Compound & System & Theory & Remark & Reaction energy per molecule (from the uncoated surface and the gas, negative if favourable) [eV] \\
\hline
bare monoclinic ZrO2(001) & ordered monolayer of the amine C18H39N (R-NH2 → RNH2*, R = octadecyl), 2.48 molecules per nm², 2 per cell & r²SCAN+rVV10 on rev-vdW-DF2 geometries & not checked against measurements; the surface may rebuild to a lower form; includes a rearrangement of the surface & -2.97 \\